Simulation summary

Compound; Symmetry; Theory; Remark; Result
cubic MgPd2Al; Fm-3m; r2SCAN; -; E_form -0.85 eV per atom
tetragonal ReAlSn; I4mm; r2SCAN; -; V/N 16.4 Å³ per atom
trigonal Hg2Zn2S3Te; P3m1; MACE-MPA-0 (machine-learned potential); -; frequency of the lowest Γ-point optical mode (negative values denote imaginary frequencies) 20.37 cm⁻¹
rhombohedral NaAuF6; R-3; r2SCAN+D3(BJ)-ATM; without LO-TO splitting; highest Γ-point phonon frequency 627 cm⁻¹